First-principles data

CoSi2 (cobalt disilicide) in Fm-3m, #225, unsupported nanowire of diameter 1.2 nm with its axis along [100], made, modeled as a periodic Co16Si32 cell of 48 atoms by RPBE on rescaled r²SCAN geometries (remark: this method missed its lab check on elements' work functions) => Φ 4.44 eV
AlAu in P21/m, #11, V_Au-V_Al divacancy, cell_angle_beta 92 by DFT (PBEsol) (remark: not checked against measurements) => association energy (Al vacancy and Au vacancy, positive = bound) 0.22 eV
clean Pt(111), H2 adsorbed on a full inhibitor layer of (dimethylamino)trimethylsilane (bound by SiMe3(NMe2) → SiC5H14N* + ½ H2; 1.8 per nm²), A = 1.67 nm², P = 10 Pa by transition-state theory on r²SCAN+rVV10 (remark: this method missed its lab check on layers' densities and losses) => log10 θ_eq of the intact molecule at 250 °C, neglecting reactions -8.8
monoclinic HfO2 in P21/c, Ti on Hf's site, charge -2, spin 1, about C1 symmetry, nucleus: Hf with 7 O at 2.04 to 2.28 Å, 3.38 Å from the atom with the most spin by r²SCAN on HSE06 geometries (remark: hardly checked against measurements for such a metal; the isotropic part lacks core polarization) => ¹⁷⁷Hf isotropic hyperfine parameter a_iso 1.80 MHz, dipolar ¹⁷⁷Hf hyperfine coupling constant T (A∥ = a_iso + 2T) -0.14 MHz
elementary step Ni(CO)4* + * → Ni(CO)3* + CO* on Si-terminated NiSi2(111) by optB88-vdW//rev-vdW-DF2 (remark: the same calculation in rev-vdW-DF2 missed its lab check) => E_a from the adsorbed reactant 0.51 eV, transition-state energy relative to the gas-phase reactant 0.01 eV
InGaZnO4 in the amorphous phase, Ga atom (bonded to 5 O; to 6 O without the defect; 2.31 Å from the defect) at an O vacancy (charge 0; the missing O was bonded to 1 In and 3 Ga; nearest metals Ga at 1.8 Å, Ga at 2.3 Å, Ga at 2.3 Å, In at 2.4 Å and Ga at 3.6 Å) by r2SCAN meta-GGA (remark: not checked against measurements; a learned potential made the glass; it may ionize in a larger cell; with the core hole its sign may differ) => initial-state Ga 1s core-level shift (CLS) from the mean Ga binding energy in the defect-free film 0.25 eV, initial-state Ga 1s core-level binding energy shift relative to the same atom in the defect-free structure 0.10 eV
P42/nmc Hf0.5Zr0.5O2 containing 6.25 cation% Sc, compensating O vacancies on 1.56% and further uncompensated O vacancies on 1.56% of the O sites, zero pressure, one Hf15Zr15Sc2O62 SQS by r²SCAN+rVV10 => effective coordination number (ECN) of O 3.4, mean bond distance of O to its bonded neighbours 2.144 angstrom
bond scission in a free Cu(NH2)2 molecule to form Cu(NH2) and NH2 by CCSD(T)//ωB97X-D3(BJ) (remark: not checked against measurements) => bond dissociation energy at 0 K 2.64 eV
Ru in P63/mmc, free-standing 0.44 nm diameter [2-1-10] nanowire, 3 atoms per repeat by RPBE on rescaled r²SCAN geometries => highest atom-resolved magnetic moment 1.01 Bohr magnetons, algebraically smallest magnetic moment on any atom (largest moment defined as positive) 0.58 Bohr magnetons, sum of local magnetic moments per 3-atom cell 2.17 Bohr magnetons
α-aluminium oxide in R-3c, #167, O vacancy paired with a Ga dopant on an Al site, charge 0, atom: Ga with 4 O at 1.96 to 2.23 Å, part of the defect by PBEsol ΔSCF on r²SCAN geometries (remark: such values missed their lab check, which had only other elements) => Ga 2p binding energy minus that of gallium substituting for aluminum in charge state 0 -0.43 eV
Ru adatom on monolayer 1H-MoS2 (free-standing, one S vacancy in the upper face) under 6% biaxial tension, at the first-order saddle point of the penetration path by r²SCAN+rVV10 => sheet deformation energy 1.99 eV
the aqueous cleavage of the In-P bond of InCl2(H2O)-PH2 (a cluster model of InP) by HBr, 3 further explicit waters, etchant at 1 mol/L, its parts already together, a path on which the metal first binds the new group by ωB97M-V/C-PCM//B3LYP-D4 (remark: this method missed its lab check; the change with temperature is unreliable; the metal has fewer neighbors than in many solids, so may react far more easily than its film; the metal may hold too few waters; ωB97M-V's barriers on metals are below measured ones) => log10(k_Eyring/s⁻¹) per bond at 80 °C with 1 mol/L pre-associated etchant 6.4